Computed values

| Compound | Space group | System | Functional | Result |
|---|---|---|---|---|
| barium phosphide (Ba₃P₁₄) | #14 | - | r²SCAN | max. principal κ_L (300 K, BTE, r2SCAN) 0.85 W/(m·K) |
| LiLa2SbO6 | P21/c | - | r²SCAN | max. principal κ_L (300 K, BTE, r2SCAN) 3.08 W/(m·K) |
| cesium silver zirconium selenide (Cs₂Ag₂ZrSe₄) | #132 | temperature: 300 | r²SCAN+rVV10 | max. principal κ_L (300 K, BTE, r2SCAN) 0.93 W/(m·K); Tr(κ_L)/3 of the isotopically pure material at 300 K (BTE, r2SCAN functional) 0.82 W/(m·K); fractional four-phonon contribution to the inverse lifetime of heat-carrying phonons at 300 K from Boltzmann transport theory at the r2SCAN level 13.0 %; phonon mean free path at 50% cumulative lattice thermal conductivity at 300 K (BTE, r2SCAN) 17.0 nm; lattice thermal conductivity along the a axis at 300 K from the Boltzmann transport equation with r2SCAN 0.93 W/(m·K); κ_ph(300 K) parallel to b from the Peierls–Boltzmann equation at the r²SCAN level 0.93 W/(m·K) |
| Li2CdTiO4 | I-42m | - | r²SCAN | max. principal κ_L (300 K, BTE, r2SCAN) 8.07 W/(m·K) |
| ZnInPS | R3m | - | r²SCAN+rVV10 | max. principal κ_L (300 K, BTE, r2SCAN) 17.05 W/(m·K) |
| barium indium phosphide (Ba₃In₂P₄) | #15 | - | r²SCAN+rVV10 | max. principal κ_L (300 K, BTE, r2SCAN) 1.71 W/(m·K) |
| Y₂O₂(O₂) | #12 | - | r²SCAN | max. principal κ_L (300 K, BTE, r2SCAN) 18.72 W/(m·K) |
| IrSbSe4 | C2/m | - | r²SCAN+rVV10 | max. principal κ_L (300 K, BTE, r2SCAN) 25.80 W/(m·K) |
| lithium niobate-type MgTiO₃ | - | - | r²SCAN | max. principal κ_L (300 K, BTE, r2SCAN) 12.74 W/(m·K) |
| copper indium aluminum selenide (Cu₃In₂AlSe₆) | #5 | - | r²SCAN | max. principal κ_L (300 K, BTE, r2SCAN) 4.62 W/(m·K) |
| zinc indium gallium oxide (ZnInGaO₄) | #160 | - | r²SCAN | max. principal κ_L (300 K, BTE, r2SCAN) 25.22 W/(m·K) |
| monoclinic AgO | - | - | r²SCAN | max. principal κ_L (300 K, BTE, r2SCAN) 8.30 W/(m·K) |